Calculations on ZnGa2Sn in Cmcm with DFT (r2SCAN) yield an average QTAIM atomic volume of Zn of 16.7 Å3, an average QTAIM atomic volume of Ga of 19.1 Å3 and an average QTAIM atomic volume of Sn of 24.6 Å3. Calculations on Sc6PtCu2 in #71 with DFT (r2SCAN) yield an average QTAIM atomic volume of Sc of 14.9 Å3, an average QTAIM atomic volume of Pt of 38.3 Å3 and an average QTAIM atomic volume of Cu of 24.6 Å3. Calculations on FeCoAlB2 in #38 with DFT (r2SCAN) yield an average QTAIM atomic volume of Fe of 11.4 Å3, an average QTAIM atomic volume of Co of 11.7 Å3, an average QTAIM atomic volume of Al of 5.8 Å3 and an average QTAIM atomic volume of B of 7.9 Å3. Calculations on Ba3P3I2 in #62 with r2SCAN+rVV10 yield an average QTAIM atomic volume of Ba of 28.0 Å3, an average QTAIM atomic volume of P of 31.6 Å3 and an average QTAIM atomic volume of I of 49.5 Å3. With DFT (r2SCAN), we obtain for NpNiSi3 in I4mm an average QTAIM atomic volume of Np of 19.6 Å3, an average QTAIM atomic volume of Ni of 14.1 Å3 and an average QTAIM atomic volume of Si of 15.1 Å3. With DFT (r2SCAN), we obtain for La3RuSn2 in #62 an average QTAIM atomic volume of La of 26.3 Å3, an average QTAIM atomic volume of Ru of 25.7 Å3 and an average QTAIM atomic volume of Sn of 38.4 Å3. With r2SCAN+U, we obtain for AgMnV2O7 in C2 an average QTAIM atomic volume of Ag of 18.3 Å3, an average QTAIM atomic volume of Mn of 8.1 Å3, an average QTAIM atomic volume of V of 7.5 Å3 and an average QTAIM atomic volume of O of 14.6 Å3. With DFT (r2SCAN), we obtain for ScZr2 in C2/m an average QTAIM atomic volume of Sc of 15.3 Å3 and an average QTAIM atomic volume of Zr of 27.9 Å3.